Calculated properties

## interstitial O near the interface of amorphous Al2O3 on amorphous In3GaZn2O8, 0.3 Å into the amorphous Al2O3 from interface 1, bonded to 3 Al at charge 0, bonded to 3 Al + 1 In at charge -2
r²SCAN results
remark: one site in one model; a metastable level in HSE06; the defect moves or rebonds away from this site; its depth differs with its charge; the same calculation in HSE06 missed its lab check
(0/-1) charge transition level above the a-In₃GaZn₂O₈ VBM: 1.18 eV
(-1/-2) charge transition level above the a-In₃GaZn₂O₈ VBM: 0.72 eV